Simulation summary

At the B2GP-PLYP-D3(BJ)//ωB97X-D3(BJ) level, the gas-phase dissociative electron attachment e⁻ + SiMe2F(NHSiMe3) → SiMe2F⁻ + NHSiMe3 (remark: not checked against measurements) shows a thermodynamic threshold (T = 0 K) of 4.09 eV.
At the optB88-vdW//rev-vdW-DF2 level, CH3C(CH3)NC(ad) → CH3C(CH2)NC(ad) + H(ad) on Ni/Si-terminated NiSi(111) precovered with 13.0 × 10¹⁴ Si atoms/cm² (cell cross-section 1.16 nm^2) (remark: not checked against measurements; the surface itself rearranges) shows a reaction energy E_rxn, non-interacting separate adsorbates of -0.18 eV.
According to r²SCAN+rVV10, the ligand transfer F* + Hacac → acac* + HF, which hands acac to a top Sc atom (originally bonded to 5 F) on five-coordinate site of ScF3(100) (1.62 nm^2 surface supercell) has a zero-point correction to the activation barrier from the adsorbed state of -0.10 eV, a ZPE correction to ETS (referenced to separated reactants) of -0.08 eV, a zero-point energy correction to the pre-reaction adsorption energy of 0.03 eV and a zero-point energy correction to the reaction energy, from separated reactants to separated products of -0.09 eV.
At the rev-vdW-DF2 level, the reaction CH3CH* → CH3C* + H* on Mo(111) shows a breaking C-H bond distance at the TS of 1.38 Å, an abs(ν_imag) at the TS, rigid slab of 570 1/cm, a net Bader charge of the adsorbate at the transition state of -1.02 e and a ZPE correction to the forward barrier of -0.12 eV.
According to r2SCAN, a free-standing (101) nanofilm (thickness 0.59 nm) of molybdenum silicide (MoSi2) [I4/mmm] (6 atomic layers thick, terminated on each side by Si 0.99 Å above the next Mo plane before relaxation, ordered top-side H adsorption at 7.4×10¹⁴ atoms/cm², [010] transport at 300 K, resolved by projection onto atom-centered spheres) has a fraction of the ballistic conductance carried by layer 6 from the top (Si) of 10.1 %.
At the TASK on r²SCAN geometries level, In2O3:Ga (Ia-3, [Ga] = 9.5×10²⁰ cm⁻³, 3.12% of In sites) (neutral dopants periodically arranged on sites of symmetry -3 with 6-fold oxygen coordination, undoped lattice constants from r2SCAN, SOC omitted) (remark: not checked against measurements; another form is close in energy, and other methods may prefer it) shows a valence-band shift ΔEv relative to the undoped crystal, aligned at the host cores of 0.015 eV, a band-unfolding weight of the VBM state of 97 %, a percentage contribution of gallium to the valence band maximum (VBM) of 0.3 %, a shift of the conduction band minimum on doping, referenced to the host atomic cores of -0.016 eV, a Bloch character retained by the conduction band edge of 100 % and a Ga-projected weight of the conduction-band edge of 1.8 %.
According to ωB97M-V/SMD//B3LYP-D4, the first activated complex formed as HCl splits the indium–nitrogen bond of In(OH)F(H2O)-NHIn(OH)2(H2O) (a cluster mimicking InN) in aqueous solution (3 further explicit waters, etchant at 1 mol/L, its parts already together, a path on which the metal first binds the new group; at this point: In-Cl forms) has a WBI of the In–N bond to the leaving group of 0.46, an IAO atomic charge at the In centre of 1.57 e, an intrinsic atomic orbital (IAO) charge of the departing nitrogen of -1.01 e and a Wiberg bond order (WBO) of the forming indium–chlorine bond of 0.15.
According to transition-state theory on HSE06-D3(BJ)//r²SCAN+rVV10, the reaction O-H* + MoF6 → O-MoF5* + HF at a full inhibitor layer of acetylacetone (enol) (bound by Hacac → C5H7O2* + H*; 0.7 per nm²) on amorphous SiO2 surface bearing 4.1 OH groups per nm² (A = 1.45 nm², P = 10 Pa) (remark: not checked against measurements; one patch of a glass that a learned potential made; the slab has a lower form; with estimated vibrations) has a log10 of the net rate per site in s⁻¹ at 250 °C, for this reaction in the absence of competing ones of -1.2, a log10 of the net rate per site in s⁻¹ at 400 °C, for this reaction in the absence of competing ones of -0.7 and a log10 of the net rate per site in s⁻¹ at 550 °C, for this reaction in the absence of competing ones of -0.4.
According to LAK on r²SCAN geometries, an In atom (bonded to 5 O; 3.02 Å from the defect) at an O vacancy holding one H (charge -1; as H on metal; the missing O was bonded to 2 In, 1 Ga and 1 Zn; nearest metals Ga at 1.8 Å, In at 1.9 Å, Zn at 2.6 Å, In at 3.0 Å and Ga at 3.6 Å) in amorphous In-Ga-Zn-O (In:Ga:Zn = 1:3:2) (remark: such values missed their lab check, which had only other elements; a learned potential made the glass; it may ionize in a larger cell; metals trap two of the electrons, and in HSE06 such forms are almost never as stable as charge +1) has a ¹¹⁵In quadrupolar coupling constant C_Q of -385 MHz.
At the r2SCAN level, Si on In's site next to interstitial O in bixbyite In2O3 [Ia-3] (charge +1, on the In site with 6 O at 2.13 to 2.23 Å, atom: In with 6 O at 2.11 to 2.51 Å, 3.2 Å from the defect) shows a ground-state Bader charge of In of 1.93 e and a Bader charge difference Δq of In (defective minus pristine crystal) of 0.00 e.
According to r2SCAN, Ir_Ti in a-Ti38B25N37 (site-averaged) (remark: not checked against measurements; a learned potential made the glass) has a substitutional defect formation energy (bulk Ir and bulk Ti reservoirs) of 3.11 eV.
At the r2SCAN level, Ca3Cu2Al7 [R-3m] shows an a-axis length of the hexagonal cell of 5.556 Å and a lattice parameter c (hexagonal setting) of 25.660 Å.